Simulation summary

PBE run on Ni3Cu5 in #10, +1.5% biaxial (010) strain at constant perpendicular cell length finished: energy difference ΔE with respect to the unstrained lattice = 5.303 meV/atom, mean in-plane normal stress in the tension-positive convention = 5.036 GPa
RPBE run on RbAlO2 in #227, +2.4% biaxial (001) strain at constant perpendicular cell length finished: energy difference ΔE with respect to the unstrained lattice = 10.90 meV/atom, mean in-plane normal stress in the tension-positive convention = 3.987 GPa
PBEsol run on WRu3O8 in #10, +4.5% isotropic strain within the (001) plane finished: energy difference ΔE with respect to the unstrained lattice = 32.32 meV/atom, mean in-plane normal stress in the tension-positive convention = 11.36 GPa
PET-OMat-S (machine-learned potential) run on K2As2SnS6 in #147, [11-20] axis strained uniaxially by +1.5% finished: energy difference ΔE with respect to the unstrained lattice = 0.995 meV/atom, uniaxial stress (tension positive) = 0.795 GPa
SevenNet-l3i5 (machine-learned potential) run on bilayer iridate Sr3Ir2O7 in #68, [100] axis strained uniaxially by +1% finished: energy difference ΔE with respect to the unstrained lattice = 0.430 meV/atom, uniaxial stress (tension positive) = 1.019 GPa
MACE-MPA-0 (machine-learned potential) run on ordered Ge0.5Si2.5N4 in #6, +1.6% isotropic strain within the (010) plane finished: energy difference ΔE with respect to the unstrained lattice = 8.481 meV/atom, mean in-plane normal stress in the tension-positive convention = 7.642 GPa
PET-MAD-S 1.6 (machine-learned potential) run on tetragonal LiH2N, -4.5% isotropic strain within the (110) plane finished: energy difference ΔE with respect to the unstrained lattice = 7.176 meV/atom, mean in-plane normal stress in the tension-positive convention = -3.533 GPa
SevenNet-0 (machine-learned potential) run on NdSb in I4/mmm, +4.5% shear strain between [100] and [001] finished: energy difference ΔE with respect to the unstrained lattice = 2.490 meV/atom, τ_shear = 0.556 GPa
r²SCAN run on ordered Ca0.5Sr0.5TiO3 in #25, +2.25% strain along [100], no Poisson relaxation finished: energy difference ΔE with respect to the unstrained lattice = 5.706 meV/atom, uniaxial stress (tension positive) = 6.643 GPa
PET-OMAD-S (machine-learned potential) run on defect chalcopyrite ZnGa2S4, [100] axis strained uniaxially by +0.5% finished: energy difference ΔE with respect to the unstrained lattice = 0.079 meV/atom, uniaxial stress (tension positive) = 0.246 GPa
PET-OMat-S (machine-learned potential) run on PdHg2Zn in #25, +3% isotropic strain within the (001) plane finished: energy difference ΔE with respect to the unstrained lattice = 5.413 meV/atom, mean in-plane normal stress in the tension-positive convention = 1.472 GPa
EAM (force field) run on CoFe in #38, +2.4% biaxial (100) strain at constant perpendicular cell length finished: energy difference ΔE with respect to the unstrained lattice = 16.63 meV/atom, mean in-plane normal stress in the tension-positive convention = 9.212 GPa
SevenNet-0 (machine-learned potential) run on CdZnSnO4 in #51, +1.6% biaxial (001) strain at constant perpendicular cell length finished: energy difference ΔE with respect to the unstrained lattice = 6.125 meV/atom, mean in-plane normal stress in the tension-positive convention = 4.425 GPa
PET-OMat-S (machine-learned potential) run on CrNb2CN2 in #71, +3.6% biaxial (001) strain at constant perpendicular cell length finished: energy difference ΔE with respect to the unstrained lattice = 47.15 meV/atom, mean in-plane normal stress in the tension-positive convention = 18.30 GPa
PBE run on ordered KTa0.5Nb0.5O3 in #160, -0.75% isotropic strain within the (0001) plane finished: energy difference ΔE with respect to the unstrained lattice = 1.366 meV/atom, mean in-plane normal stress in the tension-positive convention = -2.311 GPa
PET-MAD-S 1.6 (machine-learned potential) run on alpha-MgSO4, [010] axis strained uniaxially by -1.5% finished: energy difference ΔE with respect to the unstrained lattice = 0.932 meV/atom, uniaxial stress (tension positive) = -1.810 GPa